DFT results

tetragonal (P42/nmc) HfO2 with Zr on 50% of the cation sites, with the dopants filling adjacent cation planes in turn, normal to the polar phase's a axis, stress-free, Hf16Zr16O64 cell
functional: r2SCAN+rVV10
remark: this method missed its lab check; functionals disagree widely
mean static permittivity (at fixed strain): 67.6
lowest principal static permittivity (at fixed strain): 17.5
middle principal static permittivity (at fixed strain): 86.8
highest principal static permittivity (at fixed strain): 98.5

gaseous BS⁺, triplet, cation of: boron monosulfide
functional: ωB97X-D3(BJ)
zero-point energy: 0.062 eV
harmonic wavenumber: 998 cm-1

amorphous InGaZnO_x (In/Ga/Zn molar ratio 4/2/3), In atom (bonded to 5 O at 2.06 to 2.61 Å), pristine structure from quench run 2
functional: r2SCAN with semicore states
remark: such values missed their lab check, which had only other elements; a learned potential made the glass; the sign means little, as η is near 1
quadrupole coupling C_Q of ¹¹⁵In: -166 MHz

P21/c monoclinic phase of ZrO2 with Si dopants occupying 6.25% of cation sites, epitaxially strained to the (111) plane of the polar phase at -2% biaxial strain, in its own lowest-energy orientation, single Zr30Si2O64 SQS
functional: r2SCAN+rVV10
remark: the monoclinic phase is strongly distorted
volume per cation site: 34.81 Å³
mean in-plane stress (positive if tensile): -1.5 GPa

α-cristobalite SiO2(101) with 4.9 single Si-OH groups per nm², reaction O-SiH2(NHtBu)* → O-SiH2(NH2)* + Me2C=CH2 (alkene elimination; following O-H* + SiH2(NHtBu)2 → O-SiH2(NHtBu)* + tBuNH2; the grafted Si is bonded to one O of the surface), 1.63 nm² supercell
functional: RPBE//r2SCAN+rVV10
remark: not checked against measurements
reaction energy (to the separated products): 0.11 eV
reaction energy (to the adsorbed products, before desorption): 0.46 eV
desorption energy of the gaseous product: -0.35 eV

monoclinic HfO2(010) slab contacted on both sides by TiN(001), with a surplus of 7.5 O atoms nm⁻², Hf atom (bonded to 7 O at 2.04 to 2.38 Å; 2.1 Å from the defect's centre; 3.2 Å into the monoclinic HfO2(010) from the electrode's outer plane) at an O vacancy (2.1 Å into the monoclinic HfO2(010) from the electrode's outer plane) in a stack
functional: PBEsol ΔSCF on r2SCAN geometries
remark: atoms' shifts narrowly missed their lab check; one small model of the interface; includes a wider rearrangement of the stack; the oxide's binding energies are probably too high
difference of the Hf 4f binding energy from that of gaseous HfF4 (the solid's counted from the Fermi level, and the gas's from the vacuum level): -8.40 eV

SiCl3CH3 adsorbed on Si-terminated IrSi(011) (axes b < a < c)
functional: optB88-vdW//rev-vdW-DF2
remark: the same calculation in rev-vdW-DF2 missed its lab check
adsorption energy (negative if bound): -0.58 eV
formation energy (against CH4(g), SiH4(g), HCl(g) and H2(g)): -3.04 eV

bare NiAl(110), reaction MoCl5 → MoCl4* + Cl*, 0.92 nm² cell
functional: rev-vdW-DF2//r2SCAN+rVV10
remark: not checked against measurements
reaction energy (from the separated reactants to the adsorbed products, with the surface annealed): -3.27 eV

one Sb atom on a free-standing trigonal-prismatic (1H) MoTe2 monolayer missing one Te atom from its upper face
functional: rev-vdW-DF2 on r2SCAN+rVV10 geometries
remark: the same calculation in r2SCAN+rVV10 missed its lab check
binding energy (at its deepest site, against the free atom, positive if bound): 4.10 eV
energy relative to the free atom (at the transition state for passing through): 1.27 eV
energy relative to an adatom on the pristine sheet (at its deepest site): -3.52 eV
energy relative to an adatom on the pristine sheet (at the transition state for passing through): 1.84 eV

single Nb-for-Al substitution in the surface plane of Al3Sc(111) with mixed Al/Sc termination
functional: rev-vdW-DF2
height of Nb above the clean surface's top atoms: -0.12 Å
displacement of Nb from the lattice site: 0.15 Å
distance from Nb to the nearest Al: 2.86 Å
distance from Nb to the nearest Sc: 2.88 Å
Bader charge of Nb: -0.35 e
largest displacement of a host atom: 0.07 Å

gas-phase dissociation Ir(hfac)(C2H4)2 → Ir(C2H4)2 + hfac, hfac: hexafluoroacetylacetonato
functional: PBE0-D3(BJ)//ωB97X-D3(BJ)
remark: not checked against measurements
bond dissociation energy at 0 K: 4.05 eV

HfF4(100) facet, reaction Hf(CH3)* + 3 F* → Hf vacancy + HfF3(CH3)(g) at a top Hf atom (originally bonded to 6 F), 1.52 nm² supercell
functional: r2SCAN+rVV10
remark: not checked against measurements
desorption energy of the etch product: 3.57 eV

ZrN (space group Fm-3m, No. 225), Zn diffusion via vacancies, N-site substitutional–vacancy pair, vacancy also on the N site
functional: optB86b-vdW on r2SCAN geometries
remark: not checked against measurements; activation energies built on it missed their lab check
migration barrier (in all three dimensions): 3.09 eV
top of the highest hop in which the guest moves (above the lowest guest-vacancy pair): 3.02 eV

beta-Si3N4 (space group P63/m), Ge on N's site, charge -2, spin 1/2, on the N site with 3 Si at a mean 1.74 Å, about Cs symmetry, nucleus: N with 3 Si at 1.67 to 1.83 Å, 1.83 Å from the atom with the most spin, mean of 2 alike
functional: hybrid DFT (HSE06)
remark: this charge is never the stable one
net p spin on the atom (in its PAW sphere): 0.047 electrons

solid Ir(hfac)(C2H4)2, molecular crystal, space group Pnma, 4 formula units per primitive cell, hypothetical packing copied from the Rh analogue
functional: r2SCAN+rVV10//rev-vdW-DF2
remark: the same calculation in rev-vdW-DF2 missed its lab check on differences between like compounds
static sublimation energy (no vibrations): 110.2 kJ/mol
sublimation enthalpy at 298 K (estimated as the static energy minus 2RT): 105.2 kJ/mol

Cl-covered Ni(111) at a coverage of 14.4 Cl atoms/nm², starting from the clean surface, removal of one surface atom as Ni(g), 0.62 nm² supercell
functional: r2SCAN+rVV10
remark: not checked against measurements; a rebuilt layer, which a real surface needn't reach; an upper bound; its electronic state is in doubt
removal energy (at the easiest site found, with any ligands taken from the surface): 5.10 eV

Cu adatom on free-standing O-doped 1H-TaS2 monolayer (one upper-face S replaced by O), relaxed adsorption geometry, approach from above
functional: rev-vdW-DF2
Bader charge of Cu: 0.58 e
Hirshfeld moment of Cu: 0.00 μB
net spin moment: 0 μB
shortest Cu-S distance: 2.25 Å
shortest Cu-Ta distance: 2.66 Å

layered hexagonal GaN doped with 8.33 cat% Er, held flat, 0 GPa, Ga44Er4N48 quasirandom supercell, single configuration
functional: DFT (LDA)
remark: not checked against measurements
lattice constant a: 3.338 Å
lattice constant c: 4.656 Å

tetragonal (P42/nmc) ZrO2 with S on 3.12% of the anion sites, stress-free, Zr32O62S2 cell
functional: r2SCAN+rVV10
remark: the tetragonal cell is distorted, and is tetragonal only on average
effective coordination number of Zr: 6.2
mean bond length of Zr: 2.145 Å
effective coordination number of O: 3.2
mean bond length of O: 2.143 Å
effective coordination number of S: 3.9
mean bond length of S: 2.548 Å

Mo(N(CH3)2)4(NH) adsorbed on Mo/N-terminated β-Mo2N(001)
functional: optB88-vdW//rev-vdW-DF2
remark: the same calculation in rev-vdW-DF2 missed its lab check
formation energy (against Mo(s), CH4(g), NH3(g) and H2(g)): 3.51 eV

2×1 reconstruction of the clean Si(001) surface, reaction AsH3(g) → AsH2* + H* (dissociative adsorption) at neighbouring atoms of two dimers in one row (bare Si and bare Si), 2.36 nm² supercell
functional: r2SCAN+rVV10
remark: not checked against measurements; a state with two lone dangling bonds may have a lower, spin-polarized form
reaction energy (from the separated reactants to the product): -2.40 eV

Be + Au system (two neutral atoms in free space), lowest electronic state found, relative to the separated-atom limit
functional: scalar-relativistic PBE0
remark: not checked against measurements
interaction energy (0.45 Å apart): 701.8 eV
interaction energy (0.5 Å apart): 515.3 eV
interaction energy (0.6 Å apart): 294.5 eV
interaction energy (0.7 Å apart): 176.9 eV
interaction energy (0.8 Å apart): 108.6 eV
interaction energy (0.9 Å apart): 66.20 eV

dissociation of adsorbed CH3C into adsorbed CH2C and H on Ru(10-15)
functional: RPBE//rev-vdW-DF2
activation barrier from the adsorbed reactant: 0.37 eV

unsupported (011) nanosheet comprising 8 cationic layers of orthorhombic Pca21-ZrO2, polar axis c, with 1 × (O added as a peroxide) on each face per 38 Å² cell, faces named by its polarization as cut
functional: one-shot HSE06 on r2SCAN+rVV10 orbitals and geometries
remark: not checked against measurements; the film left that phase as it relaxed, and what it became depends on the search; the k-mesh can miss a band edge
ionisation energy (polarization's positive face): 7.25 eV
ionisation energy (polarization's negative face): 7.25 eV
electron affinity (polarization's positive face): 1.90 eV
electron affinity (polarization's negative face): 1.91 eV
calculated band gap (counting any surface states): 5.3 eV

polar Pca2₁ ZrO2 containing Ca on 3.12% of cation sites together with compensating O-site vacancies on 1.56% of O sites, ε_biax = 0%, (111) film, one Zr31CaO63 SQS, monodomain, axes: 1 long, 3 along P (P = 0 in fluorite)
functional: DFT-PBEsol
remark: not checked against measurements
piezoelectric constant e33: -1.38 C/m²
piezoelectric constant e31: -1.24 C/m²
piezoelectric constant e32: -1.72 C/m²
piezoelectric constant e15: -0.21 C/m²
piezoelectric constant e24: 0.73 C/m²

reaction Ni(acac)2(g) + 5 AlH3(N(CH3)3)(g) → NiAl3(s) + 2 AlH2(acac)(g) + 5 N(CH3)3(g) + 11/2 H2(g), acac: acetylacetonate
functional: ωB97M-V with measured sublimation enthalpies and rev-vdW-DF2's formation energy of the solid
remark: this method missed its lab check
reaction enthalpy at 298 K: -4.07 eV

single Ir adatom on clean InP(110)
functional: DFT-PBEsol
remark: the same calculation in r2SCAN+rVV10 missed its lab check on barriers; the adatom is metastable, as it's lower once it enters or rearranges the surface; it may sink or react before it hops; it lies within the top layers, so is no ordinary adatom
hopping diffusion barrier in the easiest direction: 0.606 eV
hopping diffusion barrier in the second easiest direction: 2.063 eV

wurtzite Al0.67Sc0.33N(0001) capacitor with Zr(0001) electrodes under short-circuit boundary conditions, 8 cation planes thick, ordered alloy with zigzag chains of the rarer cation, hcp Zr strained to fit the film, single domain, at the interface that the polarization points away from
functional: r2SCAN+rVV10
remark: not checked against measurements; an interface reacted
areal density of contacts from the film's N to the electrode's Zr: 43.4 per nm²
shortest length of contacts from the film's N to the electrode's Zr: 2.22 Å
mean length of contacts from the film's N to the electrode's Zr: 2.32 Å
areal density of contacts from the film's Al to the electrode's Zr: 21.7 per nm²
shortest length of contacts from the film's Al to the electrode's Zr: 2.86 Å
mean length of contacts from the film's Al to the electrode's Zr: 2.92 Å

Ta(NH2)Br5* dissociation to Ta(NH2)Br4* + Br* over ε-TaN(10-11) with N termination
functional: harmonic transition-state theory on rev-vdW-DF2
remark: this method missed its lab check on barriers; no saddle, as the path falls straight to the products; a reactant or product has no intact minimum; further bonds break past the saddle
log10 of the forward rate constant in s⁻¹ (200 °C): 12.3
log10 of the forward rate constant in s⁻¹ (300 °C): 12.2
log10 of the forward rate constant in s⁻¹ (400 °C): 12.2

the gas-phase reaction WOCl → WCl + O
functional: CCSD(T)//PBE0-D3(BJ)
remark: not checked against measurements
reaction enthalpy at 298 K: 733.7 kJ/mol

Mo (space group Im-3m), C migration by the interstitial mechanism, at the highest saddle for diffusion in three dimensions, C next to 4 Mo
functional: DFT (r2SCAN)
remark: rough, from a coarse k-mesh
relaxation volume: 9.2 Å³

gas-phase reaction CH2CHNH2 → C2H2 + NH3
functional: ωB97M-V//PBE0-D3(BJ)
remark: not checked against measurements
reaction enthalpy at 298 K: 139.4 kJ/mol